Simulation summary

r²SCAN+rVV10 predicts that the etch step CHF3(g) → CHF2 (on 1 Cu) + F (on 3 Cu) (CHF3 breaking its C-F bond) on bare Cu(111) (0.88 nm² cell) has a r(F-C) at the TS, bond broken of 2.10 Å and a lower bound on the imaginary frequency of the first-order saddle point of 341 cm-1. r²SCAN+rVV10 predicts that the etch step CH3F(g) → CH3 (on 1 O) + F (on 1 In and 1 Zn) (CH3F breaking its C-F bond) on bare amorphous InGaZnO4 (1.16 nm² cell) (remark: one patch of a glass that a learned potential made) has a r(F-C) at the TS, bond broken of 2.01 Å and a lower bound on the imaginary frequency of the first-order saddle point of 482 cm-1. r²SCAN+rVV10 gives the etch step CH3F(g) → CH3 (on 3 Co) + F (on 3 Co) (CH3F breaking its C-F bond) on clean (0001) surface of cobalt (cell area 0.84 nm²) a r(F-C) at the TS, bond broken of 1.87 Å and a lower bound on the imaginary frequency of the first-order saddle point of 585 cm-1. r²SCAN+rVV10 gives the etch step CH2F2(g) → CH2F (on 1 N) + F (on 1 Ga) (CH2F2 breaking its C-F bond) on clean GaN(10-10) surface (in-plane cell area of 0.99 nm²) a scissile F–C bond length in the transition structure of 2.11 Å and a lower limit on the imaginary-mode frequency νi at the saddle point of 360 cm-1.